| crystal | space group | functional | result |
|---|---|---|---|
| Fm-3m SrTe(100) on Pnma GeS(001) | - | r2SCAN+rVV10 | work of separation 0.282 J/m²; shortest distance across 3.00 Å; interface dipole -0.382 eV |
| AgCdAlTe3 | I-42d | r2SCAN | strain at the best match to Si(001) that keeps its symmetry 15.3 %; strain at the best simple match to Si(001) that keeps its symmetry 15.33 %; strain at the best simple match to Si(001) 15.3 % |